{"compound": "RhNb8", "space_group": "Fmmm", "method": "SCAN+rVV10", "V/N [A^3/atom]": 17.2}
{"compound": "C14H10P4", "space_group": "P-1", "method": "rVV10", "V/N [A^3/atom]": 11.9}